| compound | space group | functional | remark | directionally averaged hole effective mass (harmonic mean) [mₑ] |
|---|---|---|---|---|
| Ca3Al3Si2TaO14 | P321 | DFT (PBEsol) | doubtful | 2.916 |